Simulation summary

Crystal	Symmetry	System	Functional	Remark	Result
hafnon (hafnium silicate)	-	yttrium dopant on a hafnium site adjacent to a lanthanum dopant on a hafnium site, lowest-energy configuration for each charge state	DD-r²SCAN	the supercell may bias an open shell's anisotropy; not checked against measurements	slope of the formation energy with tensile biaxial strain in the (001) plane (charge -1, Fermi level at the valence band top) -504 meV/%; slope of the formation energy with tensile strain under uniaxial stress along [100] (charge -1, Fermi level at the valence band top, minimum over orientations) -255 meV/%; slope of the formation energy with tensile strain under uniaxial stress along [100] (charge -1, Fermi level at the valence band top, maximum over orientations) -222 meV/%
β-silicon nitride	-	missing nitrogen atom adjacent to an oxygen dopant on a nitrogen site, on N bonded to 3 Si at 1.73 Å on average and N bonded to 3 Si at 1.74 Å on average, magnetization 0 μB per cell at charge 0 and 1 μB per cell at charge -1, not the lowest-energy form at charge -1	HISS	from an extrapolated curve; such barriers missed their lab check, and real ones can be far lower	classical capture barrier from the configuration-coordinate curves (electron capture at charge 0) 0.08 eV
(010)-oriented β-Ga2O3 with a hydroxylated surface (terminal OH: 5.8 × 10¹⁴ cm⁻², bridging OH: 5.8 × 10¹⁴ cm⁻²)	-	W atom (in F5W; bonded to 5 F, and to O of the surface) of the adsorbed product of the step O-H* + WF6 → O-WF5* + HF, surface coverage 0.73 nm⁻²	HSE06 ΔSCF on r²SCAN+rVV10 geometries	its lab check passed, but had no case like this; its calibration, in a metal, may not carry over; the product may have lower forms; less sure, as electrons probably drifted into a level that the hole pulls down; functionals disagree widely; less sure for a transition metal in a compound	core-level W 4f7/2 binding energy (from the vacuum level of the adsorbate-free surface, calibrated to one measured line) 43.09 eV
initially pristine α-MoO3(010) with HBr adsorbed at 5.4 nm⁻²	-	1.29 nm² surface cell	r²SCAN+rVV10	a rebuilt layer, which a real surface needn't reach; the slab may be too thin	mean Bader charge before the modification (surface Mo bonded to 1 Br of the added atoms) 2.80 e; mean Bader charge after the modification (surface Mo bonded to 1 Br of the added atoms) 2.66 e; mean length of the intact back bonds to O before the modification (surface Mo bonded to 1 Br of the added atoms) 1.953 Å; mean length of the intact back bonds to O after the modification (surface Mo bonded to 1 Br of the added atoms) 1.923 Å
Mg on S's site in free-standing monolayer 2H-WS2	-	-	r²SCAN+rVV10+SOC	such values missed their lab check	transition level above valence band (0/-1) 1.54 eV; transition level below conduction band (0/-1) 0.17 eV; transition level relative to the vacuum level (0/-1) -4.18 eV
RuAl	Pm-3m	randomly placed Pt atoms on Ru sites, 11.8 per 100 lattice sites, or 24% of the Ru sites, atoms at rest, averaged over directions	PBEsol + Kubo-Greenwood	-	residual resistivity 14.0 μΩ cm; residual resistivity per defect concentration 1.2 μΩ cm per % of sites
hexagonal gallium nitride	-	tin dopant on a gallium site adjacent to an iron dopant on a gallium site, charge +1, spin 5/2, about Cs symmetry, nucleus: Ga with 4 N at 1.95 Å, 3.18 Å from the atom with the most spin	r²SCAN on HSE06 geometries	the isotropic part lacks core polarization; in a test radical the isotropic part was over 25% off the all-electron value	isotropic ⁶⁹Ga hyperfine coupling a 5.76 MHz; axial ⁶⁹Ga hyperfine coupling b (A∥ = a + 2b) 1.26 MHz
unmodified platinum (111)	-	ordered monolayer of the alkyne C14H26 (R-C≡CH → RCC* + ½ H2, R = dodecyl), molecules packed at 5 per nm², 1 to a cell	optB88-vdW on rev-vdW-DF2 geometries	not checked against measurements; noisy by about 0.05 eV	work function of the uncoated surface 5.99 eV
dried a-SiO2 with strained, exposed Si atoms and 1.4 free OH groups per nm²	-	C atom (bonded to 2 H, O and C; one of 3 alike) of intact adsorbed (3-aminopropyl)triethoxysilane, surface coverage 0.69 nm⁻²	r²SCAN ΔSCF on r²SCAN+rVV10 geometries	not checked against measurements; one small patch, and a learned potential made the glass; the surface is metastable, as it has a lower form	core-level C 1s binding-energy shift (relative to C bonded to 2 H, O and C in gaseous APTES) 0.75 eV; initial-state part of the C 1s shift (relative to C bonded to 2 H, O and C in gaseous APTES) 1.34 eV; final-state (screening) part of the C 1s shift (relative to C bonded to 2 H, O and C in gaseous APTES) -0.59 eV
silicon-I	-	iron interstitial defect adjacent to substitutional gold, charge 0, spin 3/2, about Cs symmetry, nucleus: Si with 4 Si at 2.34 to 2.35 Å, 4.74 Å from the atom with the most spin, mean of 2 alike	HSE06	the isotropic part lacks core polarization	isotropic ²⁹Si hyperfine coupling a -5.84 MHz; axial ²⁹Si hyperfine coupling b (A∥ = a + 2b) -1.08 MHz
a free-standing (001) film of 6 cation layers cut from polar orthorhombic (Pca21) Hf0.5Zr0.5O2	-	polar axis c, Hf and Zr in alternate planes, 1×2 cell, with 2 × (OH⁻ added on the positive face and H⁺ added on the negative face), doped with 2 Dy for Hf and 1 O vacancy per 53 Å² cell, dopants in the outermost cation layer at the polarization's positive face	r²SCAN on r²SCAN+rVV10 geometries	not checked against measurements; includes a lasting rearrangement of the host; sensitive to the arrangement of H	change on doping in the vacuum-level step (polarization's positive face minus polarization's negative face) -0.19 eV
wurtzite ZnO doped with Ce (4.17% of cation sites), charge-compensated by cation vacancies (4.17% of cation sites)	-	cell and ions relaxed to zero stress, one Zn44Ce2O48 SQS cell, single ferroelectric domain	r2SCAN	the same calculation in r2SCAN+rVV10 missed its lab check	piezoelectric constant d33 10.7 pm/V; piezoelectric constant d31 -5.7 pm/V; piezoelectric constant d15 -14.2 pm/V; piezoelectric constant d33,f of a clamped film (along c) 5.11 pm/V
a-InGaO (In:Ga = 1:2)	-	O atom (bonded to 2 In and 1 Ga at 1.88 to 2.11 Å), no defects, quench #7	r2SCAN	such values missed their lab check; a learned potential made the glass	quadrupole coupling C_Q of ¹⁷O 3.94 MHz; field-gradient asymmetry η 0.70
CH3NC(CH3)NCH2* + O* → CH3NC(CH3)NCH* + OH* on Cu(111)	-	-	harmonic transition-state theory on RPBE//rev-vdW-DF2	-	log10 of the forward rate constant in s⁻¹ (200 °C, per site at unit coverages) 6.6; log10 of the forward rate constant in s⁻¹ (300 °C, per site at unit coverages) 7.8; log10 of the forward rate constant in s⁻¹ (400 °C, per site at unit coverages) 8.7; log10 of the backward rate constant in s⁻¹ (300 °C, per site at unit coverages) 7.0
amorphous Ga-Zn oxide (Ga:Zn = 1:1)	-	O atom (bonded to 1 Ga and 2 Zn; 3.03 Å from the defect) at an O vacancy (charge +2; the missing O was bonded to 2 Ga and 1 Zn; nearest metals Ga at 2.0 Å, Ga at 2.1 Å, Zn at 2.5 Å, Ga at 3.3 Å and Ga at 3.4 Å)	r2SCAN	such values missed their lab check; a learned potential made the glass; the sign means little, as η is near 1	quadrupole coupling C_Q of ¹⁷O 4.22 MHz; field-gradient asymmetry η 0.95
CH3CH2CH3* → CH3CHCH3* + H* step on a θ-CuAl2(101) slab with mixed Al/Cu termination	-	-	rev-vdW-DF2	-	C-H distance in the transition state (breaking bond) 1.69 Å; magnitude of the transition state's imaginary frequency (rigid slab) 809 cm-1; net Bader charge on the adsorbate in the transition state -0.55 e; zero-point correction to the forward barrier -0.19 eV
unmodified tungsten (110)	-	ordered monolayer of the carboxylic acid C13H26O2 (R-COOH → RCOO* + ½ H2, R = dodecyl), molecules packed at 4.72 per nm², 1 to a cell	r²SCAN+rVV10 on rev-vdW-DF2 geometries	this kind of calculation missed its lab check; such changes were mostly too negative; a carboxylate has bent over, and binds through its carbon too	change in work function on coating -1.30 eV
m-zirconia	-	yttrium dopant on a zirconium site adjacent to a magnesium dopant on a zirconium site, charge 0, spin 1/2, about C1 symmetry, nucleus: Mg with 6 O at 1.98 to 2.30 Å, part of the defect, 2.3 Å from the atom with the most spin	HSE06	-	quadrupole coupling eQVzz/h of ²⁵Mg 4.77 MHz; field-gradient asymmetry η 0.88; net spin on the atom (in its Voronoi cell) 0.002 electrons
AlN(10-10), with one NH2 on each top Al and one H on each top N	-	band of the Al-N stretch of NH2 bonded to Al and Hf (one mode per cell) at the reacting site after the step N-H* + Hf(NMe2)4 → N-Hf(NMe2)3* + HNMe2, 0.9 nm² cell	PBEsol	the product may have lower forms	harmonic wavenumber 665 cm-1
Mo(110) (clean)	-	band of the antisymmetric deformation of CH3 bonded to In (2 modes per cell) at the reacting site after the step InMe3 → InMe2* + Me*, cell area 1.1 nm²	PBEsol	such values missed their lab check in r2SCAN+rVV10; the product may have lower forms	harmonic wavenumber (intensity-weighted mean) 1375 cm-1
interstitial C near the interface of amorphous Al2O3 on amorphous InGaZnO4	-	0.8 Å into the amorphous InGaZnO4 from interface 1, bonded to 1 Ga + 1 O at charge +2	TASK	one site in one model; shallow levels aren't counted	stable charge across the gap of amorphous InGaZnO4 2 e
Co(0001) (clean surface)	-	C atom (bonded to 2 H, C and Al; C-C 1.53 Å, C-Al 2.03 Å) of intact adsorbed AlEt3, surface coverage 1.19 nm⁻²	RPBE ΔSCF on r²SCAN+rVV10 geometries	its lab check passed, but had no case like this; partly dissociated, with a bond stretched by over 18%; at best metastable, as a reacted form is lower	core-level C 1s binding energy (from the Fermi level, calibrated to one measured line) 283.23 eV
lone rhenium atom on a free-standing one-layer 1T-PtS2 membrane with one missing S atom in the top face	-	-	HSE06+rVV10 on r²SCAN+rVV10 geometries	not checked against measurements; the saddle is unconfirmed; a trap on the path costs more to leave; from below, a trap on the path costs more to leave	barrier to pass through the sheet from where it lands (from above) 4.18 eV; barrier to pass through the sheet from where it lands (from below) 1.14 eV
product complex of the gas-phase protolysis Ta((CH3)3CN)(N(CH3)2)3 + CH3OH → Ta((CH3)3CN)(N(CH3)2)2(CH3O) + HN(CH3)2	-	multiplicity = 1	ωB97X-D3(BJ)	-	H-N distance (bond that the reaction forms) 1.02 Å; H-N Mayer bond order (bond that the reaction forms) 0.95